Computed values

RbBr3 (P-1)
functional: r2SCAN+SOC
formation energy: -1.2 eV/atom
lab value: RbBr3 (Pnma): formation enthalpy -100 kcal/mol (298 K)